Cu_i in MgHg2Se2S in Cmc21 was studied in r²SCAN+rVV10 (remark: may include the filling of a band), where its binding energy of one added Cu atom equals -1.32 eV.
Cu_i in MAX-phase Ti2AlN was studied in r²SCAN, where its binding energy of one added Cu atom equals -1.21 eV, its volume that one added Cu atom takes up equals 9.4 Å³ and its change of the cell's net moment with one Cu atom added equals 0.00 μB.
Cu_i in Fe3Al2Si3 in P-1 was studied in r²SCAN, where its binding energy of one added Cu atom equals -1.79 eV, its volume that one added Cu atom takes up equals 12.0 Å³ and its change of the cell's net moment with one Cu atom added equals 1 μB.
Within GGA-PBEsol, interstitial Cu in Nb3Ge2 in P4/mbm is found to have a binding energy of one added Cu atom of -1.39 eV, a volume that one added Cu atom takes up of 11.4 Å³ and a change of the cell's net moment with one Cu atom added of 0.00 μB.
Cu_i in monoclinic digallium trisulfide in Cc was studied in r²SCAN (remark: may include the filling of a band), where its binding energy of one added Cu atom equals -1.33 eV.
Cu_i in Ti4Ge3Si in P21/m was studied in r²SCAN, where its binding energy of one added Cu atom equals -2.00 eV, its volume that one added Cu atom takes up equals 14.8 Å³ and its change of the cell's net moment with one Cu atom added equals 0.00 μB.
Within r²SCAN+rVV10, Cu_i in wurtzite indium monophosphide in P63mc (remark: may include the filling of a band) is found to have a binding energy of one added Cu atom of -1.98 eV.
Within r²SCAN, Cu_i in sodium metagallate in Pbca is found to have a binding energy of one added Cu atom of -3.30 eV, a volume that one added Cu atom takes up of 17.8 Å³ and a change of the cell's net moment with one Cu atom added of 0.00 μB.
Cu_i in HfTi2C2 in R-3m was studied in r²SCAN, where its binding energy of one added Cu atom equals -1.08 eV, its volume that one added Cu atom takes up equals 14.3 Å³ and its change of the cell's net moment with one Cu atom added equals 3.45 μB.
Interstitial Cu in Ba2TmGaSe5 in Cmc21 was studied in r²SCAN+rVV10 (remark: 4f moments left out), where its binding energy of one added Cu atom equals -1.19 eV, its volume that one added Cu atom takes up equals 7.9 Å³ and its change of the cell's net moment with one Cu atom added equals 0.00 μB.
Cu_i in fluorite-type cobalt disilicide was studied in r²SCAN (remark: with one Co atom pushed out of its site, with the framework broken), where its binding energy of one added Cu atom equals -0.72 eV.
Within r²SCAN, Cu_i in Sr8Al7 in P213 is found to have a binding energy of one added Cu atom of -0.14 eV, a volume that one added Cu atom takes up of -6.5 Å³ and a change of the cell's net moment with one Cu atom added of -0.82 μB.
Cu_i in Zr2GaC in P63/mmc was studied in r²SCAN, where its binding energy of one added Cu atom equals 0.60 eV, its volume that one added Cu atom takes up equals 5.1 Å³ and its change of the cell's net moment with one Cu atom added equals 0.00 μB.
Within GGA-PBEsol, interstitial Cu in Sc2GeN in P63/mmc is found to have a binding energy of one added Cu atom of -0.57 eV, a volume that one added Cu atom takes up of 10.5 Å³ and a change of the cell's net moment with one Cu atom added of 0.00 μB.
Within r²SCAN, Cu_i in tetragonal tungsten silicide is found to have a binding energy of one added Cu atom of -3.33 eV, a volume that one added Cu atom takes up of 16.5 Å³ and a change of the cell's net moment with one Cu atom added of 0.00 μB.